amorphous SiO<sub>2</sub> with 4.1 OH/nm², band of the symmetric C-H stretch of CH3 bonded to C (2 modes per cell) at the reacting site before the step O-H* + (O)2Hf(NEtMe)2* → (O)3Hf(NEtMe)* + HNEtMe (earlier: Hf(NEtMe)4 binds at O-H and loses NEtMe as HNEtMe, then the grafted group loses NEtMe as HNEtMe to another O-H), cell area 1.5 nm² / rev-vdW-DF2 (remark: not checked against measurements; one small patch, and a learned potential made the glass) / infrared intensity (per cell, field normal to the surface) 26 km/mol